{"formula": "the aqueous equilibrium [Ga(OH)(H2O)5]²⁺ ⇌ [Ga(OH)2(H2O)4]⁺ + H⁺", "xc": "ωB97M-V/SMD//B3LYP-D4 with 12 explicit outer waters plus a DLPNO-CCSD(T) correction found without them", "remark": "the same calculation in ωB97M-V/SMD missed its lab check; the method's mean absolute error on like measurements is 1.9 log units; a structure keeps a stray imaginary mode", "dissociation constant (pKa, 25 °C)": 3.7}
{"formula": "ionization of the monoanion [TeF6(OH)]⁻ to the dianion [TeOF6]²⁻ and H⁺ in aqueous media", "xc": "PBE0-D3(BJ)/SMD//B3LYP-D4 with no outer waters and a literature proton hydration energy", "remark": "the same calculation in ωB97M-V/SMD missed its lab check; the method's mean absolute error on like measurements is 4.1 log units", "dissociation constant (pKa, 25 °C)": 4.2}
{"formula": "the aqueous equilibrium [Hf(C4H3O6)(OH)(H2O)3] ⇌ [Hf(C4H3O6)(OH)2(H2O)]⁻ + H2O + H⁺", "case": "ligand, in any protonation state: L-tartrate", "xc": "ωB97M-V/SMD//B3LYP-D4 with no outer waters and a literature proton hydration energy", "remark": "this method missed its lab check; the method's mean absolute error on like measurements is 4.1 log units", "dissociation constant (pKa, 25 °C)": 0.1, "standard reaction Gibbs energy at 25 °C [kJ mol⁻¹]": 0.5}
{"formula": "ionization of the monoanion [Si(C4H4O6)(OH)3]⁻ to the dianion [Si(C4H3O6)(OH)3]²⁻ and H⁺ in aqueous media", "case": "ligand, in any protonation state: L-tartrate", "xc": "ωB97M-V/SMD//B3LYP-D4 with 12 explicit outer waters plus a DLPNO-CCSD(T) correction found without them", "remark": "the same calculation in ωB97M-V/SMD missed its lab check; the method's mean absolute error on like measurements is 1.9 log units", "dissociation constant (pKa, 25 °C)": 0.7}
{"formula": "formation of the [Sb(OH)6]⁻ anion by H⁺ release from aqueous [Sb(OH)5(H2O)]", "xc": "ωB97M-V/SMD//B3LYP-D4 with 12 explicit outer waters", "remark": "this method missed its lab check; the method's mean absolute error on like measurements is 1.6 log units", "dissociation constant (pKa, 25 °C)": 3.5, "standard reaction Gibbs energy at 25 °C [kJ mol⁻¹]": 19.9}
{"formula": "addition of H2O to [SbF2(OH)2]⁻ with loss of H⁺ to form [SbF2(OH)3]²⁻ in aqueous media", "xc": "DLPNO-CCSD(T)/CBS//B3LYP-D4 plus ωB97M-V/SMD solvation with no outer waters and a literature proton hydration energy", "remark": "the same calculation in ωB97M-V/SMD missed its lab check; the method's mean absolute error on like measurements is 4.4 log units", "dissociation constant (pKa, 25 °C)": 25.6}
{"formula": "the aqueous equilibrium [Mn(C2H3N3)(H2O)5]²⁺ ⇌ [Mn(C2H2N3)(H2O)5]⁺ + H⁺", "case": "ligand, in any protonation state: 1,2,4-triazole", "xc": "ωB97M-V/SMD//B3LYP-D4 with no outer waters and a literature proton hydration energy", "remark": "this method missed its lab check; the method's mean absolute error on like measurements is 4.1 log units", "dissociation constant (pKa, 25 °C)": 5.1, "standard reaction Gibbs energy at 25 °C [kJ mol⁻¹]": 29.3}
{"formula": "the aqueous equilibrium [Co(H2PO4)(H2O)5]⁺ ⇌ [Co(HPO4)(H2O)5] + H⁺", "case": "ligand, in any protonation state: phosphate", "xc": "ωB97M-V/SMD//B3LYP-D4 with no outer waters and a literature proton hydration energy", "remark": "this method missed its lab check; the method's mean absolute error on like measurements is 4.1 log units; a structure keeps a stray imaginary mode", "dissociation constant (pKa, 25 °C)": 3.1, "standard reaction Gibbs energy at 25 °C [kJ mol⁻¹]": 17.6}
{"formula": "formation of the [Ir(OH)5(H2O)]⁻ anion by H⁺ release from aqueous [Ir(OH)4(H2O)2]", "xc": "LC-ωPBE-D3(BJ)/SMD//B3LYP-D4 with no outer waters and a literature proton hydration energy", "remark": "the same calculation in ωB97M-V/SMD missed its lab check; the method's mean absolute error on like measurements is 4.1 log units", "dissociation constant (pKa, 25 °C)": 6.6}
{"formula": "aqueous equilibrium [CoCl3(H2O)3]⁻ ⇌ [CoCl3(OH)]²⁻ + 2 H2O + H⁺", "xc": "r²SCAN-D4/SMD//B3LYP-D4 with 12 explicit outer waters", "remark": "the same calculation in ωB97M-V/SMD missed its lab check; the method's mean absolute error on like measurements is 2.6 log units", "dissociation constant (pKa, 25 °C)": 3.4}
{"formula": "C2H6NO2⁺ = C2H5NO2 + H⁺ in aqueous solution", "case": "ligand, in any protonation state: glycinate", "xc": "PBE0-D3(BJ)/SMD//B3LYP-D4 with no outer waters and a literature proton hydration energy", "remark": "the same calculation in ωB97M-V/SMD missed its lab check; the method's mean absolute error on like measurements is 3.8 log units", "dissociation constant (pKa, 25 °C)": 3.4}
{"formula": "the aqueous equilibrium [Ni(C6H4O2)(H2O)4] ⇌ [Ni(C6H4O2)(OH)(H2O)3]⁻ + H⁺", "case": "ligand, in any protonation state: catecholate", "xc": "PBE0-D3(BJ)/SMD//B3LYP-D4 with no outer waters and a literature proton hydration energy", "remark": "the same calculation in ωB97M-V/SMD missed its lab check; the method's mean absolute error on like measurements is 4.1 log units; a structure keeps a stray imaginary mode", "dissociation constant (pKa, 25 °C)": 16.0}